Relaxed structures from a DFT study of Al on Sn's site next to In on Sn's site in SnO2 (P42/mnm)

They can include metastable forms and reference structures, such as a clean host or a free molecule. Learned potentials proposed many of the starting structures, and made any amorphous part.

A periodic cell (AlInO80Sn38, charge -1, net moment 1 μB), relaxed in HSE06:
120
Lattice="9.5091 -4.7546 -6.3757 -4.7546 -9.5091 6.3757 -9.5091 4.7546 -6.3757" pbc="T T T"
O 0.918 -0.95 -11.144
O -1.47 -1.432 -9.57
O -3.289 1.445 -9.565
O -0.883 -3.871 -8.093
O -3.846 -5.673 -7.969
O 3.868 -3.899 -7.985
Sn -2.326 -2.423 -7.984
O -3.814 -0.949 -7.962
O 0.881 -0.902 -7.989
O -5.663 0.903 -7.975
In 2.416 -2.36 -7.935
Sn 0.019 -4.744 -6.451
O -3.291 -8.052 -6.383
O -1.454 -6.198 -6.386
O 3.285 -6.209 -6.379
Sn 4.765 -4.775 -6.378
Sn -4.763 -4.744 -6.374
O -3.282 -3.315 -6.386
O 6.219 -3.306 -6.373
O -6.228 -1.451 -6.368
O -1.438 -1.479 -6.381
Sn -4.748 -0.023 -6.379
Sn 0.012 -0.008 -6.381
O -8.037 1.454 -6.374
O -3.312 1.456 -6.371
Sn -9.497 4.747 -6.376
O 1.447 -3.326 -6.318
O -5.663 -8.582 -4.789
O -0.924 -8.579 -4.793
O 3.816 -8.586 -4.784
Sn 7.174 -7.179 -4.769
Sn -7.13 -7.13 -4.782
Sn -2.376 -7.114 -4.789
Sn 2.362 -7.126 -4.784
O -3.843 -5.669 -4.78
O 0.901 -5.694 -4.797
O 5.696 -5.709 -4.793
O -0.926 -3.862 -4.796
O 3.854 -3.859 -4.77
O -5.689 -3.817 -4.79
Sn -2.356 -2.399 -4.787
Sn 2.384 -2.397 -4.781
Sn -7.176 -2.35 -4.769
O -3.812 -0.932 -4.788
O 0.925 -0.922 -4.775
O -5.692 0.892 -4.771
Sn -7.088 2.401 -4.828
O -8.634 -0.913 -4.671
O -1.449 -10.977 -3.262
O -8.172 1.322 -3.283
Sn -4.763 -9.492 -3.18
Sn -0.015 -9.518 -3.195
Sn 4.746 -9.502 -3.188
O 1.441 -8.056 -3.186
O -3.301 -8.042 -3.197
O 6.184 -8.044 -3.186
O -6.209 -6.209 -3.188
O -1.458 -6.213 -3.182
O 3.294 -6.218 -3.185
Sn -9.509 -4.756 -3.189
Sn 0.002 -4.766 -3.189
Sn 4.783 -4.791 -3.191
Sn -4.774 -4.732 -3.187
O -8.035 -3.328 -3.182
O -3.288 -3.307 -3.188
O 1.458 -3.314 -3.183
O -6.178 -1.479 -3.198
O -1.437 -1.471 -3.19
O -10.954 -1.426 -3.186
Al -9.626 -0.12 -3.193
Sn -4.723 -0.03 -3.18
O -3.288 1.449 -3.195
O -8.624 -0.892 -1.719
Sn 2.373 -11.89 -1.594
O 0.91 -10.438 -1.597
O -5.686 -8.565 -1.583
O -0.937 -8.601 -1.597
O 3.815 -8.587 -1.591
Sn -7.138 -7.13 -1.593
Sn -2.385 -7.131 -1.589
Sn 2.361 -7.129 -1.59
O -8.588 -5.678 -1.594
O -3.844 -5.672 -1.598
O 0.917 -5.672 -1.567
O -10.43 -3.827 -1.6
O -5.687 -3.812 -1.588
O -0.9 -3.847 -1.568
Sn -11.872 -2.352 -1.608
Sn -2.349 -2.4 -1.588
Sn 2.385 -2.396 -1.609
Sn -7.167 -2.329 -1.611
O -3.789 -0.95 -1.585
O 0.932 -0.928 -1.595
O 3.298 -10.965 -0.004
Sn -0.007 -9.51 0.012
O -3.295 -8.045 0.013
O 1.437 -8.045 0.004
O -10.946 -6.205 -0.036
O -6.218 -6.203 0
O -1.456 -6.206 0.001
Sn -9.501 -4.737 -0.008
Sn -4.763 -4.743 -0.004
O -8.066 -3.279 -0.014
O -3.275 -3.323 0.007
O -1.42 -1.486 0.012
O -1.417 -10.942 0.094
Sn 0.008 -4.757 0.079
O 0.946 -10.419 1.604
O -5.679 -8.593 1.588
O -0.905 -8.561 1.609
Sn -7.128 -7.132 1.591
Sn -2.362 -7.107 1.609
O -8.579 -5.666 1.583
O -3.847 -5.672 1.593
O -0.901 -3.885 1.705
O -1.449 -10.975 3.193
Sn -4.746 -9.51 3.184
O -3.3 -8.044 3.19
O -6.214 -6.211 3.189
O -5.677 -8.598 4.783

A periodic cell (AlInO80Sn38, charge -2), relaxed in HSE06:
120
Lattice="9.5091 -4.7546 -6.3757 -4.7546 -9.5091 6.3757 -9.5091 4.7546 -6.3757" pbc="T T T"
O 0.92 -0.906 -11.162
O 1.367 -3.394 -9.645
O -1.478 -1.421 -9.57
O -3.293 1.445 -9.565
O -0.886 -3.858 -8.068
O -3.84 -5.659 -7.969
O 3.888 -3.899 -7.968
Sn -2.319 -2.419 -7.981
In 2.326 -2.444 -7.998
O -3.814 -0.949 -7.962
O 0.888 -0.865 -7.971
O -5.661 0.902 -7.976
Sn -4.734 -9.497 -6.376
O -3.289 -8.024 -6.399
O -1.455 -6.188 -6.376
O 3.285 -6.22 -6.37
Sn 4.767 -4.779 -6.378
Sn -4.763 -4.738 -6.374
Sn 0.012 -4.745 -6.446
O -3.285 -3.307 -6.382
O 6.227 -3.31 -6.371
O -6.227 -1.462 -6.377
O -1.44 -1.461 -6.377
Sn -4.747 -0.024 -6.377
O -8.054 1.442 -6.389
O -3.3 1.452 -6.373
O 1.433 -3.334 -6.294
O -5.664 -8.566 -4.785
O -0.923 -8.566 -4.792
O 3.813 -8.587 -4.783
Sn 7.182 -7.178 -4.774
Sn -7.132 -7.129 -4.781
Sn -2.381 -7.114 -4.79
Sn 2.346 -7.139 -4.785
O -3.847 -5.662 -4.778
O 0.894 -5.7 -4.79
O 5.697 -5.709 -4.792
O -0.933 -3.857 -4.79
O 3.856 -3.859 -4.768
O -5.695 -3.815 -4.792
Sn -2.353 -2.387 -4.785
Sn 2.39 -2.389 -4.79
Sn -7.188 -2.347 -4.774
O -3.81 -0.935 -4.782
O 0.93 -0.909 -4.772
O -5.663 0.889 -4.79
O -8.638 -0.925 -4.702
Sn -7.175 2.319 -4.748
O -1.445 -10.973 -3.261
Sn -4.755 -9.503 -3.183
Sn -0.037 -9.536 -3.194
Sn 4.75 -9.496 -3.188
O 1.433 -8.069 -3.186
O -3.307 -8.032 -3.197
O 6.182 -8.033 -3.186
O -6.222 -6.193 -3.187
O -1.465 -6.205 -3.182
O 3.288 -6.226 -3.186
Sn -9.512 -4.755 -3.187
Sn 0.003 -4.758 -3.189
Sn 4.777 -4.795 -3.19
Sn -4.778 -4.722 -3.187
O -8.038 -3.335 -3.181
O -3.288 -3.302 -3.188
O 1.463 -3.305 -3.179
O -6.181 -1.494 -3.197
O -1.428 -1.462 -3.19
O -10.914 -1.389 -3.186
Al -9.485 0.023 -3.202
Sn -4.747 -0.022 -3.183
O -3.286 1.448 -3.194
O -8.619 -0.893 -1.693
Sn 2.37 -11.888 -1.594
O 0.918 -10.433 -1.596
O -5.684 -8.551 -1.589
O -0.936 -8.59 -1.597
O 3.813 -8.587 -1.593
Sn -7.139 -7.129 -1.593
Sn -2.391 -7.131 -1.589
Sn 2.348 -7.139 -1.591
O -8.603 -5.69 -1.589
O -3.849 -5.666 -1.6
O 0.91 -5.679 -1.576
O -10.436 -3.834 -1.596
O -5.693 -3.81 -1.587
O -0.908 -3.843 -1.577
Sn -2.347 -2.388 -1.591
Sn 2.389 -2.389 -1.588
Sn -11.841 -2.318 -1.622
Sn -7.18 -2.329 -1.605
O -3.79 -0.951 -1.592
O 0.937 -0.915 -1.596
O 3.298 -10.96 -0.004
Sn -4.736 -9.496 -0.003
Sn -0.032 -9.531 0.004
O 1.43 -8.062 0.003
O -3.293 -8.019 0.029
O -10.974 -6.232 0.013
O -6.216 -6.2 0.001
O -1.458 -6.198 -0.012
Sn -9.532 -4.765 0.002
Sn -4.764 -4.738 -0.005
O -8.078 -3.297 -0.014
O -3.282 -3.312 0.002
O -1.424 -1.467 0.007
O -1.441 -10.964 0.053
Sn 0.002 -4.758 0.07
O 0.931 -10.43 1.601
O -5.675 -8.582 1.593
O -0.912 -8.569 1.607
Sn -7.132 -7.129 1.592
Sn -2.33 -7.072 1.621
O -8.57 -5.66 1.584
O -3.84 -5.658 1.593
O -0.914 -3.881 1.674
O -1.45 -10.973 3.197
Sn -4.732 -9.496 3.186
O -3.289 -8.021 3.189
O -6.209 -6.208 3.19
O -5.673 -8.587 4.78

A periodic cell (AlInO80Sn38, charge -1, net moment 1 μB), relaxed in DD-r2SCAN (24.3% exact exchange):
120
Lattice="9.4416 -4.7208 -6.343 -4.7208 -9.4416 6.343 -9.4416 4.7208 -6.343" pbc="T T T"
O 0.911 -0.943 -11.085
O -1.46 -1.416 -9.52
O -3.269 1.436 -9.515
O -0.883 -3.839 -8.049
O -3.82 -5.632 -7.926
O 3.835 -3.866 -7.944
Sn -2.313 -2.401 -7.942
In 2.4 -2.337 -7.89
O -3.787 -0.94 -7.92
O 0.874 -0.895 -7.947
O -5.626 0.901 -7.932
O -1.445 -6.149 -6.352
Sn 0.015 -4.708 -6.417
O -3.264 -3.289 -6.351
O -3.272 -7.994 -6.348
O 3.263 -6.16 -6.345
Sn -4.731 -4.707 -6.34
Sn 4.728 -4.736 -6.344
O 1.432 -3.301 -6.283
O 6.17 -3.281 -6.338
O -1.429 -1.463 -6.347
O -6.183 -1.436 -6.333
Sn -4.716 -0.019 -6.344
Sn 0.01 -0.006 -6.346
O -7.983 1.445 -6.339
O -3.293 1.448 -6.337
Sn -9.432 4.716 -6.341
O -5.627 -8.516 -4.763
O -0.921 -8.512 -4.767
O 3.784 -8.52 -4.758
Sn -7.081 -7.077 -4.756
Sn -2.361 -7.06 -4.763
Sn 2.344 -7.072 -4.758
O 0.893 -5.652 -4.771
O 5.656 -5.666 -4.767
O -3.816 -5.627 -4.754
O -5.653 -3.785 -4.764
O -0.925 -3.83 -4.77
Sn -2.342 -2.378 -4.761
Sn 2.364 -2.378 -4.755
O -3.785 -0.923 -4.762
Sn -7.037 2.39 -4.803
Sn 7.119 -7.125 -4.743
O 3.823 -3.826 -4.743
Sn -7.127 -2.331 -4.742
O 0.917 -0.915 -4.748
O -5.656 0.891 -4.745
O -8.574 -0.907 -4.646
O -8.114 1.319 -3.263
O -1.438 -10.892 -3.245
Sn -4.732 -9.421 -3.163
Sn -0.016 -9.446 -3.177
Sn 4.71 -9.432 -3.17
O -3.281 -7.983 -3.179
O 1.427 -7.996 -3.168
O 6.135 -7.985 -3.168
O -6.165 -6.16 -3.169
O -1.448 -6.164 -3.163
O 3.271 -6.169 -3.167
Sn 4.748 -4.753 -3.173
Sn -9.444 -4.718 -3.171
Sn -4.743 -4.695 -3.169
Sn -0.001 -4.729 -3.171
O -7.981 -3.304 -3.163
O -3.269 -3.282 -3.17
O 1.443 -3.289 -3.165
O -6.134 -1.463 -3.18
O -1.428 -1.456 -3.172
O -10.879 -1.412 -3.168
Al -9.562 -0.118 -3.175
Sn -4.692 -0.026 -3.163
O -3.269 1.44 -3.177
O -8.563 -0.885 -1.707
Sn 2.354 -11.803 -1.584
O 0.904 -10.362 -1.587
O -5.649 -8.499 -1.573
O -0.934 -8.535 -1.587
O 3.784 -8.521 -1.582
Sn -7.09 -7.076 -1.583
Sn -2.371 -7.077 -1.579
Sn 2.343 -7.074 -1.581
O -8.527 -5.636 -1.585
O -3.817 -5.63 -1.588
O 0.91 -5.63 -1.557
O -10.36 -3.795 -1.59
O -5.651 -3.779 -1.579
O -0.898 -3.814 -1.558
Sn -2.335 -2.379 -1.578
Sn 2.365 -2.377 -1.6
Sn -11.791 -2.333 -1.598
Sn -7.117 -2.31 -1.601
O -3.763 -0.94 -1.575
O 0.925 -0.92 -1.585
O 3.274 -10.882 -0.002
Sn -0.007 -9.437 0.013
O -3.276 -7.987 0.014
O 1.425 -7.986 0.005
O -10.867 -6.155 -0.036
O -6.174 -6.154 0.001
O -1.447 -6.157 0.002
Sn -9.435 -4.7 -0.007
Sn -4.732 -4.706 -0.003
O -8.011 -3.254 -0.012
O -3.257 -3.297 0.008
O -1.411 -1.47 0.014
O -1.406 -10.858 0.099
Sn 0.006 -4.72 0.081
O 0.94 -10.342 1.598
O -5.642 -8.527 1.582
O -0.903 -8.495 1.603
Sn -7.08 -7.078 1.584
Sn -2.348 -7.054 1.601
O -8.517 -5.624 1.576
O -3.82 -5.631 1.587
O -0.9 -3.852 1.696
O -1.439 -10.891 3.178
Sn -4.715 -9.439 3.17
O -3.281 -7.986 3.175
O -6.17 -6.162 3.175
O -5.641 -8.532 4.76

A periodic cell (AlInO80Sn38, charge -2), relaxed in DD-r2SCAN (24.3% exact exchange):
120
Lattice="9.4416 -4.7208 -6.343 -4.7208 -9.4416 6.343 -9.4416 4.7208 -6.343" pbc="T T T"
O 0.917 -0.901 -11.106
O 1.355 -3.373 -9.597
O -1.465 -1.408 -9.521
O -3.269 1.433 -9.515
O -0.883 -3.828 -8.023
In 2.309 -2.427 -7.956
O -3.809 -5.619 -7.928
O 3.859 -3.867 -7.927
Sn -2.303 -2.398 -7.94
O -3.783 -0.942 -7.921
O 0.885 -0.86 -7.93
O -5.621 0.898 -7.934
O -3.266 -7.968 -6.366
Sn 0.012 -4.711 -6.412
O -7.998 1.431 -6.356
Sn -4.699 -9.429 -6.343
O 3.266 -6.174 -6.337
O -1.442 -6.142 -6.342
Sn -4.728 -4.704 -6.341
Sn 4.733 -4.742 -6.345
O -3.263 -3.283 -6.349
O 1.422 -3.312 -6.259
O 6.182 -3.287 -6.338
O -6.179 -1.45 -6.344
O -1.427 -1.446 -6.343
Sn -4.712 -0.022 -6.344
O -3.277 1.441 -6.34
O -5.624 -8.503 -4.76
O -0.916 -8.502 -4.766
O 3.785 -8.524 -4.758
Sn -7.08 -7.078 -4.756
Sn -2.363 -7.062 -4.764
Sn 2.331 -7.088 -4.76
O 0.89 -5.661 -4.764
O 5.659 -5.668 -4.767
O -3.817 -5.623 -4.753
O -5.655 -3.785 -4.767
O -0.928 -3.827 -4.765
Sn -2.336 -2.368 -4.76
Sn 2.374 -2.371 -4.765
O -3.781 -0.929 -4.757
O -5.624 0.887 -4.766
Sn 7.13 -7.124 -4.749
O 3.828 -3.828 -4.743
Sn -7.134 -2.331 -4.749
O -8.573 -0.922 -4.681
O 0.927 -0.903 -4.746
Sn -7.124 2.303 -4.723
O -1.432 -10.892 -3.245
Sn -0.034 -9.466 -3.177
Sn -4.719 -9.436 -3.166
Sn 4.718 -9.428 -3.171
O -3.284 -7.976 -3.181
O 1.422 -8.013 -3.169
O 6.137 -7.976 -3.169
O -1.452 -6.158 -3.165
O 3.268 -6.18 -3.17
O -6.174 -6.147 -3.17
Sn 4.745 -4.76 -3.173
Sn -9.444 -4.72 -3.171
Sn -4.743 -4.688 -3.171
Sn 0.004 -4.723 -3.173
O -7.98 -3.313 -3.164
O -3.266 -3.279 -3.171
O 1.452 -3.283 -3.162
O -6.133 -1.48 -3.181
O -10.833 -1.375 -3.169
O -1.415 -1.448 -3.173
Al -9.42 0.02 -3.185
Sn -4.713 -0.019 -3.166
O -3.263 1.437 -3.178
O -8.554 -0.89 -1.681
Sn 2.354 -11.803 -1.586
O 0.916 -10.359 -1.588
O -5.643 -8.488 -1.58
O -0.929 -8.525 -1.588
O 3.785 -8.524 -1.585
Sn -7.087 -7.077 -1.585
Sn -2.373 -7.079 -1.581
Sn 2.333 -7.088 -1.583
O -8.539 -5.651 -1.58
O -3.818 -5.627 -1.592
O 0.906 -5.64 -1.568
O -10.362 -3.804 -1.587
O -5.653 -3.78 -1.578
O -0.903 -3.812 -1.568
Sn -2.329 -2.369 -1.582
Sn 2.373 -2.371 -1.579
Sn -11.755 -2.3 -1.613
Sn -7.126 -2.313 -1.597
O -3.761 -0.943 -1.584
O 0.934 -0.909 -1.587
O 3.277 -10.88 -0.004
Sn -0.029 -9.461 0.004
Sn -4.7 -9.429 -0.002
O -3.27 -7.963 0.03
O 1.421 -8.007 0.003
O -10.893 -6.185 0.014
O -6.168 -6.153 0.001
O -1.445 -6.152 -0.013
Sn -9.463 -4.73 0.002
Sn -4.728 -4.704 -0.004
O -8.02 -3.275 -0.014
O -3.26 -3.288 0.001
O -1.411 -1.453 0.007
O -1.427 -10.883 0.054
Sn 0.003 -4.723 0.069
O 0.928 -10.356 1.593
O -5.635 -8.519 1.585
O -0.905 -8.504 1.599
Sn -7.08 -7.078 1.584
Sn -2.311 -7.02 1.613
O -8.505 -5.621 1.576
O -3.809 -5.618 1.585
O -0.911 -3.85 1.663
O -1.436 -10.892 3.181
Sn -4.697 -9.426 3.17
O -3.265 -7.964 3.173
O -6.161 -6.162 3.174
O -5.633 -8.523 4.756

A periodic cell (AlInO80Sn38, charge -1, net moment 1 μB), relaxed in r2SCAN:
120
Lattice="9.5192 -4.7596 -6.4013 -4.7596 -9.5192 6.4013 -9.5192 4.7596 -6.4013" pbc="T T T"
O 0.916 -0.938 -11.189
O -1.48 -1.421 -9.607
O -3.298 1.448 -9.602
O -0.879 -3.864 -8.125
O -3.845 -5.674 -8.002
O 3.869 -3.901 -8.015
Sn -2.333 -2.413 -8.014
In 2.379 -2.394 -7.991
O -3.823 -0.948 -7.992
O 0.882 -0.893 -8.017
O -5.674 0.908 -8.004
Sn 0.015 -4.747 -6.468
O -3.294 -8.049 -6.412
O -1.453 -6.196 -6.411
O 3.285 -6.214 -6.401
Sn 4.764 -4.775 -6.403
Sn -4.766 -4.749 -6.399
O -3.283 -3.318 -6.412
O 6.223 -3.309 -6.397
O -6.238 -1.451 -6.393
O -1.439 -1.472 -6.405
Sn -4.757 -0.019 -6.402
O -8.057 1.45 -6.403
O -3.317 1.458 -6.395
O 1.439 -3.33 -6.337
O -5.672 -8.582 -4.807
O -0.927 -8.581 -4.809
O 3.818 -8.592 -4.802
Sn 7.175 -7.173 -4.788
Sn -7.141 -7.135 -4.799
Sn -2.379 -7.119 -4.807
Sn 2.357 -7.138 -4.802
O -3.845 -5.672 -4.798
O 0.898 -5.702 -4.812
O 5.696 -5.711 -4.811
O -0.933 -3.862 -4.812
O 3.852 -3.857 -4.788
O -5.695 -3.82 -4.809
Sn -7.179 -2.357 -4.788
Sn -2.359 -2.394 -4.804
Sn 2.386 -2.392 -4.803
O -3.817 -0.933 -4.806
O 0.927 -0.916 -4.792
O -5.696 0.892 -4.79
Sn -7.134 2.372 -4.815
O -8.642 -0.91 -4.69
O -1.457 -10.989 -3.271
O -8.191 1.321 -3.294
Sn -4.77 -9.498 -3.192
Sn -0.026 -9.534 -3.206
Sn 4.749 -9.508 -3.199
O 1.437 -8.069 -3.197
O -3.309 -8.045 -3.208
O 6.19 -8.048 -3.197
O -6.22 -6.207 -3.198
O -1.461 -6.213 -3.193
O 3.293 -6.224 -3.197
Sn -9.522 -4.759 -3.2
Sn 0.002 -4.765 -3.2
Sn 4.78 -4.791 -3.202
Sn -4.778 -4.735 -3.198
O -8.047 -3.331 -3.193
O -3.293 -3.308 -3.199
O 1.458 -3.311 -3.194
O -6.181 -1.488 -3.209
O -1.437 -1.466 -3.201
O -10.94 -1.402 -3.198
Al -9.59 -0.071 -3.205
Sn -4.735 -0.028 -3.192
O -3.294 1.45 -3.206
O -8.628 -0.884 -1.724
Sn 2.373 -11.9 -1.599
O 0.912 -10.446 -1.602
O -5.694 -8.566 -1.588
O -0.941 -8.603 -1.602
O 3.818 -8.592 -1.596
Sn -7.149 -7.134 -1.597
Sn -2.389 -7.136 -1.594
Sn 2.358 -7.139 -1.596
O -8.605 -5.687 -1.597
O -3.846 -5.675 -1.602
O 0.915 -5.68 -1.575
O -10.446 -3.83 -1.604
O -5.694 -3.814 -1.591
O -0.907 -3.846 -1.576
Sn -2.352 -2.395 -1.593
Sn 2.387 -2.392 -1.607
Sn -11.875 -2.342 -1.618
Sn -7.172 -2.336 -1.613
O -3.796 -0.949 -1.589
O 0.934 -0.922 -1.6
O 3.301 -10.972 -0.003
Sn -4.746 -9.518 -0.003
Sn -0.019 -9.527 0.01
O 1.43 -8.054 0.008
O -3.298 -8.043 0.02
O -10.972 -6.22 -0.012
O -6.225 -6.205 0.002
O -1.455 -6.204 0.003
Sn -14.265 -4.757 0.001
Sn -9.526 -4.752 -0.003
Sn -4.767 -4.748 -0.001
O -8.085 -3.284 -0.015
O -3.277 -3.326 0.01
O -1.421 -1.48 0.014
O -1.433 -10.961 0.074
Sn 0.006 -4.759 0.07
O 0.941 -10.431 1.61
O -5.685 -8.595 1.597
O -0.911 -8.569 1.617
Sn -7.139 -7.136 1.599
Sn -2.355 -7.102 1.622
O -8.586 -5.669 1.592
O -3.846 -5.673 1.604
O -0.901 -3.88 1.712
O -1.452 -10.981 3.208
Sn -4.749 -9.512 3.199
O -3.299 -8.042 3.204
O -6.219 -6.213 3.204
O -5.684 -8.6 4.803

A periodic cell (AlInO80Sn38, charge -2), relaxed in r2SCAN:
120
Lattice="9.5192 -4.7596 -6.4013 -4.7596 -9.5192 6.4013 -9.5192 4.7596 -6.4013" pbc="T T T"
O 0.924 -0.908 -11.207
O 1.365 -3.401 -9.682
O -1.479 -1.419 -9.608
O -3.295 1.445 -9.603
O -0.885 -3.862 -8.105
O -3.841 -5.664 -8.001
O 3.89 -3.899 -8
Sn -2.32 -2.42 -8.013
In 2.328 -2.447 -8.031
O -3.815 -0.951 -7.993
O 0.894 -0.867 -8.003
O -5.666 0.904 -8.008
Sn 0.013 -4.749 -6.472
Sn -4.737 -9.506 -6.401
O -3.292 -8.032 -6.425
O -1.455 -6.192 -6.402
O 3.29 -6.224 -6.395
Sn 4.772 -4.782 -6.403
Sn -4.767 -4.742 -6.399
O -3.288 -3.31 -6.407
O 6.234 -3.314 -6.396
O -6.232 -1.461 -6.402
O -1.437 -1.461 -6.402
Sn -4.75 -0.023 -6.402
O -8.062 1.443 -6.413
O -3.304 1.453 -6.398
O 1.436 -3.337 -6.321
O -5.669 -8.573 -4.804
O -0.923 -8.572 -4.81
O 3.816 -8.594 -4.802
Sn 7.19 -7.184 -4.792
Sn -7.138 -7.136 -4.8
Sn -2.382 -7.12 -4.809
Sn 2.349 -7.146 -4.803
O -3.85 -5.668 -4.796
O 0.895 -5.706 -4.809
O 5.705 -5.715 -4.812
O -0.934 -3.86 -4.81
O 3.861 -3.86 -4.787
O -5.701 -3.815 -4.811
Sn -2.355 -2.388 -4.804
Sn 2.394 -2.39 -4.809
Sn -7.195 -2.349 -4.793
O -3.812 -0.936 -4.801
O 0.935 -0.91 -4.791
O -5.669 0.893 -4.808
Sn -7.183 2.321 -4.765
O -8.648 -0.925 -4.716
O -1.446 -10.984 -3.271
Sn -4.758 -9.513 -3.195
Sn -0.036 -9.545 -3.207
Sn 4.756 -9.505 -3.201
O 1.434 -8.078 -3.198
O -3.311 -8.04 -3.21
O 6.187 -8.039 -3.198
O -6.227 -6.197 -3.2
O -1.465 -6.209 -3.194
O 3.293 -6.231 -3.199
Sn -9.521 -4.76 -3.2
Sn 0.004 -4.762 -3.202
Sn 4.785 -4.8 -3.203
Sn -4.783 -4.725 -3.2
O -8.044 -3.341 -3.193
O -3.291 -3.305 -3.2
O 1.465 -3.309 -3.192
O -6.184 -1.494 -3.21
O -1.426 -1.461 -3.202
O -10.919 -1.384 -3.198
Al -9.497 0.022 -3.215
Sn -4.751 -0.02 -3.195
O -3.289 1.449 -3.207
O -8.628 -0.892 -1.704
Sn 2.373 -11.9 -1.6
O 0.922 -10.443 -1.602
O -5.688 -8.558 -1.595
O -0.937 -8.596 -1.603
O 3.817 -8.594 -1.599
Sn -7.145 -7.135 -1.599
Sn -2.393 -7.137 -1.595
Sn 2.351 -7.146 -1.597
O -8.611 -5.697 -1.595
O -3.851 -5.672 -1.607
O 0.912 -5.685 -1.582
O -10.447 -3.836 -1.602
O -5.7 -3.811 -1.592
O -0.909 -3.845 -1.582
Sn -2.348 -2.389 -1.597
Sn 2.393 -2.391 -1.593
Sn -11.851 -2.318 -1.629
Sn -7.186 -2.33 -1.611
O -3.792 -0.95 -1.598
O 0.941 -0.916 -1.602
O -1.442 -10.976 0.05
O 3.303 -10.97 -0.004
Sn -4.738 -9.506 -0.002
Sn -0.031 -9.54 0.004
O 1.431 -8.071 0.003
O -3.296 -8.027 0.031
O -10.984 -6.238 0.016
O -6.22 -6.204 0.001
O -1.458 -6.202 -0.012
Sn -9.542 -4.769 0.002
Sn -4.767 -4.742 -0.004
O -8.087 -3.3 -0.014
O -3.284 -3.316 0.002
O -1.422 -1.467 0.007
Sn 0.003 -4.762 0.072
O 0.934 -10.441 1.608
O -5.681 -8.59 1.6
O -0.912 -8.575 1.614
Sn -7.138 -7.136 1.599
Sn -2.33 -7.077 1.629
O -8.575 -5.665 1.591
O -3.842 -5.664 1.6
O -0.915 -3.885 1.686
O -1.449 -10.983 3.21
Sn -4.735 -9.504 3.199
O -3.292 -8.028 3.202
O -6.213 -6.213 3.203
O -5.679 -8.594 4.799
